First-principles data

Calculations on an ordered monolayer of the amine C10H6F17N (R-NH2 → RNH2*, R = 1H,1H,2H,2H-perfluorodecyl) on bare θ-TaN(0001), ending in Ta (3.84 molecules per nm², 2 per cell) with BEEF-vdW on rev-vdW-DF2 geometries (remark: this kind of calculation missed its lab check; such changes were mostly too negative) yield a coating-induced work function change of -0.96 eV. With r2SCAN+rVV10 on rev-vdW-DF2 geometries, we obtain for an ordered monolayer of the thiol C6H6S (R-SH → RS* + ½ H2, R = phenyl) on bare Cu(110) (3.72 molecules per nm², 1 per cell) (remark: this kind of calculation missed its lab check; without the metal adatoms that real thiolates bind; such changes were mostly too negative; a thicker slab binds a little more weakly) a coating-induced work function change of -0.54 eV. With BEEF-vdW on rev-vdW-DF2 geometries, we obtain for an ordered monolayer of the silanetriol C10H7F17O3Si (O-H* + R-Si(OH)3 → O-Si(OH)2R* + H2O, R = 1H,1H,2H,2H-perfluorodecyl) on 4H-SiC(0001), with one OH on each top Si atom (areal density 3.05 nm⁻², 1-molecule supercell) (remark: this kind of calculation missed its lab check; on the hexagonally stacked one of this polytype's two terraces; such changes were mostly too negative; the silanes aren't cross-linked; the uncoated slab has two close forms, which differ in work function; the reference surface relaxed to a lower form) a work function change upon coating (vacuum level shift, no band bending) of 1.11 eV. Calculations on an ordered monolayer of the thiol C4H10S (R-SH → RS* + ½ H2, R = butyl) on bare (111)-oriented palladium surface (areal density 4.36 nm⁻², 2-molecule supercell) with BEEF-vdW on rev-vdW-DF2 geometries (remark: this kind of calculation missed its lab check; r2SCAN+rVV10's magnetism here may be an artefact; such changes were mostly too negative) yield a coating-induced work function change of -1.52 eV. With optB88-vdW on rev-vdW-DF2 geometries, we obtain for an ordered monolayer of the carboxylic acid C8H8O2 (R-COOH → RCOO* + ½ H2, R = benzyl) on bare (100)-oriented TiN surface (areal density 4.48 nm⁻², 2-molecule supercell) (remark: this kind of calculation missed its lab check; such changes were mostly too negative; noisy by about 0.05 eV) a coating-induced work function change of 0.32 eV. With BEEF-vdW on rev-vdW-DF2 geometries, we obtain for an ordered monolayer of the carboxylic acid C12H22O2 (R-COOH → RCOO* + H*, R = undec-10-enyl, H* on a surface anion) on clean (001) surface of monoclinic HfO2 (areal density 3.79 nm⁻², 1-molecule supercell) (remark: this kind of calculation missed its lab check; such changes were mostly too negative; the surface may rebuild to a lower form; includes a rearrangement of the surface) a work function change upon coating (vacuum level shift, no band bending) of -1.54 eV. With rev-vdW-DF2, we obtain for an ordered monolayer of the amine C4H11N (R-NH2 → RNH2*, R = butyl) on bare Ag(111) (3.97 molecules per nm², 2 per cell) (remark: this kind of calculation missed its lab check; such changes were mostly too negative; not every molecule is bonded to the surface) a coating-induced work function change of -1.57 eV. With optB88-vdW on rev-vdW-DF2 geometries, we obtain for an ordered monolayer of the phosphonic acid C18H39O3P (R-PO(OH)2 → RPO3H* + ½ H2, R = octadecyl) on bare (110)-oriented RuAl surface (areal density 3.19 nm⁻², 2-molecule supercell) (remark: this kind of calculation missed its lab check; r2SCAN+rVV10's magnetism here may be an artefact; such changes were mostly too negative; noisy by about 0.05 eV) a coating-induced work function change of -1.52 eV. With rev-vdW-DF2, we obtain for an ordered monolayer of the aminosilane C11H19NSi (O-H* + R-SiMe2(NMe2) → O-SiMe2R* + HNMe2, R = benzyl) on α-quartz SiO2(0001) with 9.7 geminal silanols per nm² (2.44 molecules per nm², 2 per cell) (remark: this kind of calculation missed its lab check; such changes were mostly too negative) a work function change upon coating (vacuum level shift, no band bending) of -0.72 eV. With BEEF-vdW on rev-vdW-DF2 geometries, we obtain for an ordered monolayer of the sulfonic acid C18H38O3S (R-SO3H → RSO3* + ½ H2, R = octadecyl) on bare (111)-oriented gold surface (areal density 3.43 nm⁻², 1-molecule supercell) (remark: this kind of calculation missed its lab check; such changes were mostly too negative; without the herringbone reconstruction) a coating-induced work function change of 0.94 eV. With BEEF-vdW on rev-vdW-DF2 geometries, we obtain for an ordered monolayer of the sulfonic acid C4H10O3S (R-SO3H → RSO3* + H*, R = butyl, H* on a surface anion) on bare (10-10)-oriented GaN surface (areal density 4.06 nm⁻², 2-molecule supercell) (remark: this kind of calculation missed its lab check; such changes were mostly too negative) a work function change upon coating (vacuum level shift, no band bending) of -0.45 eV. With r2SCAN+rVV10 on rev-vdW-DF2 geometries, we obtain for an ordered monolayer of the amine C8H19N (R-NH2 → RNH2*, R = octyl) on bare (0001)-oriented rhenium surface (areal density 4.36 nm⁻², 2-molecule supercell) (remark: this kind of calculation missed its lab check; such changes were mostly too negative) a coating-induced work function change of -2.99 eV. With rev-vdW-DF2, we obtain for an ordered monolayer of the phosphonic acid C4H11O3P (R-PO(OH)2 → RPO3H* + H*, R = butyl, H* on a surface anion) on bare β-Ga2O3(010) (1.46 molecules per nm², 1 per cell) (remark: this kind of calculation missed its lab check; such changes were mostly too negative; protons moved, so the layer isn't quite the equation's product) a work function change upon coating (vacuum level shift, no band bending) of -0.48 eV. With rev-vdW-DF2, we obtain for an ordered monolayer of the thiol C6HF5S (R-SH → RS* + ½ H2, R = pentafluorophenyl) on bare Ir(111) (2.62 molecules per nm², 1 per cell) (remark: this kind of calculation missed its lab check; such changes were mostly too negative; a ring has leant over, and binds through its carbons) a coating-induced work function change of -0.27 eV. Calculations on an ordered monolayer of the thiol C6HF5S (R-SH → RS* + H*, R = pentafluorophenyl, H* on a surface anion) on bare (10-10)-oriented AlN surface (areal density 3.24 nm⁻², 2-molecule supercell) with optB88-vdW on rev-vdW-DF2 geometries (remark: this kind of calculation missed its lab check; such changes were mostly too negative) yield a work function change upon coating (vacuum level shift, no band bending) of 0.61 eV. With r2SCAN+rVV10 on rev-vdW-DF2 geometries, we obtain for an ordered monolayer of the alcohol C10H5F17O (R-OH → RO* + ½ H2, R = 1H,1H,2H,2H-perfluorodecyl) on bare (110)-oriented tantalum surface (areal density 3.26 nm⁻², 1-molecule supercell) (remark: this kind of calculation missed its lab check; such changes were mostly too negative) a coating-induced work function change of -0.13 eV.